Computed values

* tetragonal B2BeSe4 [P42/m]: DFT (r2SCAN) static εr 4.6
* rhombohedral BiInS3 [R3m]: rev-vdW-DF2 total magnetic moment per atom 0.00 Bohr magnetons per atom
* tetragonal C4UZr3 [I4/mmm]: DFT (r2SCAN) total magnetic moment per atom 0.00 Bohr magnetons per atom
* monoclinic BrCl3S [Pc]: hybrid DFT (HSE06) calculated minimum direct band gap 3.09 eV
* orthorhombic sulfuryl chloride [Fdd2]: hybrid DFT (HSE06) calculated Eg 5.52 eV
* LiSb5S8 [P-1]: r2SCAN+rVV10 formation energy -0.45 eV per atom
* tetragonal BaCdSb2 [I4/mmm]: DFT (r2SCAN) mean atomic volume 32.5 A^3/atom
* trigonal LiTe2Ti [P-3m1]: r2SCAN+rVV10 (remark: the magnetic order is undecided) largest atom-resolved magnetic moment 0.92 μB, μ0M 0.12 T, magnitude of the spin polarisation P at the Fermi energy 99 %, lowest energy among non-FM spin configurations, referenced to FM 2 meV per magnetic atom
* C15 ScAl2 [Fd-3m]: DFT (r2SCAN) bandwidth of hyperbolic dispersion 0.00 eV, CIELAB L* 84, lowest principal plasma energy 4.17 eV
* TiSiSe4 [C2/m]: r2SCAN+rVV10 (remark: without LO-TO splitting) highest-frequency Γ mode without LO–TO splitting 453 cm⁻¹
* α-sodium antimony disulfide, temperature: 300, bands: hse06, carriers: holes, doping: 19: AMSET (r2SCAN's bands fitted to HSE06's, with spin-orbit coupling) S (AMSET, p = 10¹⁹ cm⁻³, T = 300 K) 189 μV K⁻¹, peak thermoelectric power factor (PF) for holes calculated with AMSET at 300 K 4.8 μW/(cm K²), ZT_max (p-type, T = 300 K, κph assumed) 0.12
* tetragonal germanium dichloride [P41212]: optB86b-vdW formation energy -0.94 eV per atom